compound	case	theory	remark	result
monoclinic HfO₂ (1̄11) surface after fluorination (18.3 × 10¹⁴ F atoms/cm²)	surface Hf atom (bonded to 4 F and 4 O; 2.3 Å below the adsorbate-free surface's top heavy atom) beside intact adsorbed N2H4, adsorbate coverage of 0.76 per nm²	HSE06 ΔSCF on r²SCAN+rVV10 geometries	its lab check passed, but had no case like this; the surface is metastable, as it has a lower form; its calibration, in a metal, may not carry over; a bond of the surface opens; less sure for a transition metal in a compound	core-level Hf 4f7/2 binding energy (from the vacuum level of the adsorbate-free surface, calibrated to one measured line) 24.86 eV
pre-reaction complex of the gas-phase ligand exchange ZrHF₃ + BH₃ → ZrH₂F₂ + BH₂F	singlet spin state	PBE0-D3(BJ)//ωB97X-D3(BJ)	not checked against measurements	enthalpy at 298 K relative to the separated reactants -216.6 kJ/mol
single adsorbed cobalt atom on (111)-oriented rhodium strained 3% in biaxial tension	-	PBEsol	-	distance to the nearest Rh atom (at the easiest hop's saddle) 2.26 Å; height above the clean surface's outermost atom (at the easiest hop's saddle) 1.63 Å; Bader charge (at the easiest hop's saddle) 0.29 e; magnitude of its Hirshfeld spin moment (at the easiest hop's saddle) 2.18 μB
amorphous In-Ga oxide (In:Ga = 1:2)	O atom (bonded to 3 In and 1 Ga; 3.05 Å from the defect) at interstitial H (charge +1; as a hydroxyl; nearest metals In at 2.5 Å, In at 2.5 Å, In at 2.7 Å, Ga at 2.7 Å and Ga at 2.7 Å)	LAK on r²SCAN geometries	such values missed their lab check; a learned potential made the glass	quadrupole coupling C_Q of ¹⁷O -2.42 MHz
W(110), with half a layer of O in threefold hollows (2×1), after adsorbing 7.1 F per nm²	1.13 nm² cell	r²SCAN+rVV10	a rebuilt layer, which a real surface needn't reach; from a provisional projection	mean F-W ICOHP (added F bonded to 2 W) -2.88 eV; mean F-W bond order ICOBI (added F bonded to 2 W) 0.31
reaction Ir(CH2CHCH2)3(g) → Ir(s) + 3 CH2CCH2(g) + 3/2 H2(g)	-	optB88-vdW//rev-vdW-DF2	this method missed its lab check, putting depositions too far uphill	electronic reaction energy 3.25 eV; reaction free energy with each gas at 1 bar (200 °C) 0.03 eV; reaction free energy with each gas at 1 bar (300 °C) -0.53 eV; reaction free energy with each gas at 1 bar (400 °C) -1.08 eV
Bi-doped GaN (P63mc, 2.78% of N sites substituted, 1.2×10²¹ cm⁻³)	periodic charge-neutral doping, pristine r2SCAN lattice constants, SOC not included	TASK on r²SCAN geometries	not checked against measurements; other states lie between the host-like edges	calculated gap between the doped cell's filled and empty bands (at the sampled k-points) 1.490 eV
transition state for C diffusion into Ru(101̄1)	C at 1.5 at./nm², between its strongest binding sites 0 to 2.15 Å and 2.15 to 4.3 Å under the surface	rev-vdW-DF2	-	height of C above the clean surface's top atoms -3.41 Å; distance from C to the nearest Ru 1.84 Å; Bader charge of C -0.63 e
HfO2/SiO2 on Si0.5Ge0.5(001) strained to Si	O atom (bonded to 2 Si at 1.64 Å with an angle of 151°; 1.6 Å from the defect's centre; at the Si0.5Ge0.5/SiO2 interface at the channel's lower face) at a Si dangling bond (backed by one Ge, one O and one Si) (charge 0; spin moment 1 μB; 0.4 Å into the Si0.5Ge0.5 from the Si0.5Ge0.5/SiO2 interface at the channel's lower face) in a stack	HSE06 ΔSCF	atoms' shifts narrowly missed their lab check; one small model of the interface; the alloy is an ordered stand-in; the mean of any spin-split line	core-level O 1s binding-energy shift (relative to the same atom without the defect) -0.12 eV
gas-phase reaction TaMe5 → TaMe4 + Me	-	a collision-limit estimate on r²SCAN-D4//PBE0-D3(BJ)	not checked against measurements	log10 of an upper bound on the high-pressure rate constant in s⁻¹ (200 °C) -5.4; log10 of an upper bound on the high-pressure rate constant in s⁻¹ (300 °C) -1.2; log10 of an upper bound on the high-pressure rate constant in s⁻¹ (400 °C) 1.7
MgO(111) hydroxylated to 13.1 bridging OH per nm²	band of the antisymmetric C-H stretch of CH3 bonded to N (3 modes per cell) at the reacting site after the step O-H* + Hf(NMe2)4 → O-Hf(NMe2)3* + HNMe2, 0.9 nm² surface cell	r²SCAN+rVV10	the product may have lower forms	mean length of the stretching bonds 1.095 Å; Cartesian force constant between the bond's two atoms (along the bond) 28.9 eV/Å²
fluorosilicate glass (SiOF) with 7 atomic percent fluorine (model composition Si₃₆F₈O₆₈)	reaction Si-O + H2S → Si-SH + H-O of one molecule with one Si-O bond, mean from a sample of 3 typical bonds	PBE0-D3(BJ) on r²SCAN+rVV10 geometries	barely checked against measurements; the glass is a bond-switching model; probably about 0.2 eV too low, to judge by coupled cluster on molecules; at some sites the attacked bond doesn't fully break	transition-state energy (relative to the free gas and the empty glass) 2.11 eV; activation barrier (from the molecule's lowest state beside the bond) 2.29 eV